| Crystal | Symmetry | Functional | Remark | Result |
|---|---|---|---|---|
| TiVO4 | P21 | r2SCAN+U | the magnetic order is undecided | site magnetic moment (max.) 0.80 μ_B; magnetisation μ$_{0M}$ 0.19 T; lowest energy among non-FM spin configurations, referenced to FM 0.0 meV per magnetic atom |
| rhombohedral GeV$_{2}$Se$_{5}$ | R$\bar{3}$m, rhombohedral | r2SCAN+rVV10 | the magnetic order is undecided | site magnetic moment (max.) 1.84 μ_B; magnetisation μ$_{0M}$ 0.27 T; absolute spin polarisation at the Fermi level 76 %; lowest energy among non-FM spin configurations, referenced to FM 0.0 meV per magnetic atom |